Computed values

formula, symmetry, functional, stiffness coefficient c46 [GPa]
O3PdTe, "P21/m, #11", r²SCAN+rVV10, -12.7